formula & case & method & remark & total spin magnetic moment of the cell [μB] & largest single-site spin moment (m_max) [μB] \\
\hline
Sn3S4Se2 & arsenic replacing selenium in a sheet, doped with 25% arsenic & r²SCAN & doubtful & 0.333 & 0.080 \\